formula & symmetry & system & method & volume [Å^3/atom] \\
\hline
ordered BaCoSi0.25Ge0.75 & I4mm, No. 107 & (001) biaxial strain, ε = +1% & GGA-PBEsol & 25.8 \\
Zr8V & I4/mmm & - & PET-OMat-S (machine-learned potential) & 22.0 \\